{"formula": "BaLaV4As4", "sg": "No. 123", "xc": "r2SCAN meta-GGA", "volumetric mass density [g/cm^3]": 6.21, "E_hull (compound itself excluded from the hull) [meV atom⁻¹]": 53, "atomisation energy per atom [eV per atom]": 4.54, "density of states at the Fermi level [per eV per atom]": 0.51}
{"formula": "Zr2Sb2O7", "sg": "No. 9", "xc": "r2SCAN meta-GGA", "atomic volume [Å³ per atom]": 15.6}
{"formula": "AgScIr2O6", "sg": "No. 65", "xc": "r2SCAN meta-GGA", "volumetric mass density [g/cm^3]": 9.69, "E_hull (compound itself excluded from the hull) [meV atom⁻¹]": 370, "atomisation energy per atom [eV per atom]": 5.02, "density of states at the Fermi level [per eV per atom]": 0.60}
{"formula": "TcMn6Os", "sg": "No. 187", "case": "double counting: fixed, kelvin: 600", "xc": "PBEsol+DMFT at 600 K with a fixed double counting, paramagnetic", "DMFT gap in the paramagnetic phase [eV]": 0.0, "DFT+DMFT mass enhancement factor": 1.50, "linear specific-heat coefficient γ (DMFT, per f.u.) [mJ/(mol K²)]": 34.0, "largest long-lived local moment along one axis in paramagnetic DMFT [μB]": 0.50, "maximum DMFT instantaneous local moment √⟨m_z²⟩ [μB]": 2.08}
{"formula": "YScZrO5", "sg": "No. 2", "xc": "r2SCAN meta-GGA", "atomic volume [Å³ per atom]": 12.5}
{"formula": "Li2Si2O5", "sg": "Ccc2", "xc": "r2SCAN meta-GGA", "volumetric mass density [g/cm^3]": 2.45, "E_hull (compound itself excluded from the hull) [meV atom⁻¹]": -2, "atomisation energy per atom [eV per atom]": 5.78, "experimental value": "density = 2.454 g/cm³ (orthorhombic)"}
{"formula": "Ga3TiO6", "sg": "No. 2", "xc": "r2SCAN+U+rVV10", "volumetric mass density [g/cm^3]": 5.43, "E_hull (compound itself excluded from the hull) [meV atom⁻¹]": 24}
{"formula": "CdZn3Si4As8", "sg": "No. 81", "case": "light: 638, lifetime: 1, gap: HSE06, bands: semilocal", "xc": "a photovoltaic cell's simulation (drift-diffusion, with HSE06's gap and AMSET on r2SCAN's bands)", "ηPV (638 nm laser illumination) [%]": 52.6, "open-circuit photovoltage under laser excitation at 638 nm [V]": 1.27, "Jsc/Pin (638 nm laser) [mA/W]": 506, "PV cell fill factor under monochromatic laser light at 638 nm [%]": 82}